| Compound | Symmetry | Case | Theory | Result |
|---|---|---|---|---|
| MoBi<sub>2</sub>O<sub>6</sub> | Cmce | (110) face, outermost layer O, subsurface Bi, O and MoO<sub>2</sub> | DFT (r2SCAN) | O surface-atom displacement along the outward normal, referenced to the slab center -0.09 Å |
| nickel sulfate (NiSO<sub>4</sub>) | Cmcm | (110) face, outermost layer a half layer of Ni, subsurface O | r2SCAN+U | Ni surface-atom displacement along the outward normal, referenced to the slab center -1.08 Å |
| ZrBa<sub>6</sub>O<sub>8</sub> | Fm-3m | (111) face, outermost layer a half layer of Ba, subsurface O | DFT (r2SCAN) | Ba surface-atom displacement along the outward normal, referenced to the slab center -0.27 Å |
| Cs<sub>3</sub>Sb<sub>2</sub>N<sub>3</sub>O<sub>9</sub>F<sub>6</sub> | C2/c | (100) face, outermost layer O, subsurface O and CsNF | DFT (r2SCAN) | O surface-atom displacement along the outward normal, referenced to the slab center -0.14 Å |
| θ-TaN | P-6m2 | (0001) surface, ending in half a plane of N over Ta | DFT (r2SCAN) | N surface-atom displacement along the outward normal, referenced to the slab center -0.31 Å |
| anti-Th3P4-type Y<sub>4</sub>Sb<sub>3</sub> | - | (100) face, outermost layer a half layer of Sb, subsurface 2 Y | r2SCAN+rVV10 | Sb surface-atom displacement along the outward normal, referenced to the slab center -0.04 Å |
| Ni2TiO4 | Fd-3m | (100) surface, ending in half a plane of Ni2O4 over Ti | r2SCAN+U | Ni surface-atom displacement along the outward normal, referenced to the slab center -0.15 Å; O surface-atom displacement along the outward normal, referenced to the slab center 0.10 Å |
| MoRh<sub>2</sub>O<sub>6</sub> | P4<sub>2</sub>/mnm | (110) face, outermost layer 3 O, subsurface Rh<sub>4</sub>Mo<sub>2</sub>O<sub>6</sub> | DFT (r2SCAN) | O surface-atom displacement along the outward normal, referenced to the slab center -0.01 Å |
| Sr5Sn2P6 | Pbam | (100) surface, ending in half a plane of Sr over P | r2SCAN+rVV10 | Sr surface-atom displacement along the outward normal, referenced to the slab center -0.28 Å |
| Au<sub>3</sub>YSi<sub>2</sub> | C2/m | (010) face, outermost layer Au3YSi2, subsurface Au3YSi2 | DFT (r2SCAN) | Y surface-atom displacement along the outward normal, referenced to the slab center -0.26 Å |
| In<sub>2</sub>Sr<sub>3</sub>O<sub>6</sub> | I4/mmm | (101) face, outermost layer InO, subsurface O | DFT (r2SCAN) | In surface-atom displacement along the outward normal, referenced to the slab center -0.23 Å; O surface-atom displacement along the outward normal, referenced to the slab center -0.01 Å |
| LaRh3 | R-3m | (10-11) surface, ending in half a plane of La over Rh | DFT (r2SCAN) | La surface-atom displacement along the outward normal, referenced to the slab center -0.38 Å |